Simulation summary

Calculations on the F_S defect in TlAlGeS₃ [P2₁/m] (2e (0.59, 0.25, 0.91)) with r²SCAN with HSE06 band edges yield a N_unpaired (q = +1) of 0.00 and a N_unpaired (q = 0) of 1.
Calculations on the C_O defect in LaOS [Cmce] with r²SCAN with HSE06 band edges (remark: further charges may be stable) yield a N_unpaired (q = 0) of 2, a N_unpaired (q = -1) of 1 and a N_unpaired (q = -2) of 0.00.
Calculations on the Br_Se defect in YPSe₃S [P-1] (Wyckoff position 2i (0.43, 0.26, 0.38)) with r²SCAN+rVV10 with HSE06 band edges yield a N_unpaired (q = +1) of 0.00, a N_unpaired (q = 0) of 1 and a N_unpaired (q = -1) of 0.00.
Calculations on the Ce_In defect in ZnInGeAs₃ [Cm] with r²SCAN+rVV10 with HSE06 band edges yield a N_unpaired (q = 0) of 1.